Calculated properties

CdZn2O3 (P2_1, No. 4), neutral native oxygen interstitial, cell size N_atoms = 24 | LDA | theoretical widest gap near the Fermi level 0.552 eV | theoretical gap between filled and empty levels 0.552 eV